Computed values

crystal	space group	system	measured	functional	result
Be₄HgPo₄Te	I4̄, #82	-	-	r2SCAN meta-GGA	bulk modulus 48 GPa
beta-GaS(0001) slab	-	-	-	r2SCAN+rVV10	surface energy 0.1 J/m²
Ba₅O₉Sr₂	I4/mmm, #139	-	-	r2SCAN meta-GGA	shear modulus 39 GPa; Young's modulus 99 GPa
6H-CSi	-	carbon-site boron (B_C)	-	the study of a defect (r2SCAN+rVV10, along one configuration coordinate)	room-temperature width of the acceptor's emission band 0.42 eV; defect's Huang-Rhys factor 3.7
ScTaO4	I41md	-	-	QSGW with the vertex	band gap by QSGW with the vertex 5.97 eV; least direct gap by QSGW with the vertex 6.24 eV
BiCo₂V	I4/mmm, #139	-	-	r2SCAN meta-GGA	formation energy 0.2 eV per atom
AlClTe₃Zr	P3̄m1, #164	-	-	r2SCAN+D4	computed band gap 0.0 eV
C₂Cl₁₀KLa₅	P2₁/c, #14	-	-	r2SCAN+rVV10	magnetic moment 0.0 μB per atom
AgRb₂Se₄V	Fddd, #70	-	-	r2SCAN+rVV10	formation energy -1.0 eV per atom
FePd5Pt4Cu2	P4/mmm	-	-	r2SCAN meta-GGA	formation energy -0.1 eV per atom
cubic HfO2	Fm-3m	-	HfO2 (phase not stated): smallest direct gap 5.9 eV	HSE06 hybrid DFT	computed least direct gap 5.41 eV
Ag₃CsSe₂	C2/m, #12	-	-	HSE06 with spin-orbit coupling	excess of the least direct gap over the band gap by HSE06 with spin-orbit coupling 0.00 eV; narrowing of HSE06's band gap by spin-orbit coupling 0.04 eV